First-principles data

With r²SCAN, we obtain for NbPd2 (Fmmm) a density of states within about 0.4 eV of the Fermi energy of 0.605 states/eV per atom, a G_VRH of 46.44 GPa, a Young's modulus (Voigt–Reuss–Hill average) of 129.7 GPa, a polycrystalline Poisson's ratio ν (Hill average) of 0.396, a v_L (polycrystal) of 5.037 km s⁻¹ and a speed of sound (shear waves, polycrystal) of 2.089 km s⁻¹.